DFT results

Formula & Case & Theory & Remark & Total aluminum spin population [electrons] & Total carbon spin population [electrons] & Total calcium spin population [electrons] & Total oxygen spin population [electrons] \\
\hline
sapphire (Al$_2$O$_3$) & substitutional C impurity at the O site adjacent to a substitutional Ca impurity at the Al site, 0 charge state, S = 1/2, symmetry close to C1 & HSE06 & this charge is never the stable one & 0.10 & 0.64 & 0.01 & 0.25 \\